Computed values

At the learned potential, on a structure that it relaxed and DFT didn't level, a (100)-oriented surface of MoAg2O4 (Fd-3m, No. 227) shows a CO adsorption energy from relaxation with a machine-learned potential of -0.22 eV.
At the PET-MAD, on a structure that it relaxed and DFT didn't level, a (001)-oriented surface of RuTmSi (P4/nmm, No. 129) shows a CO adsorption energy from relaxation with a machine-learned potential of -1.61 eV.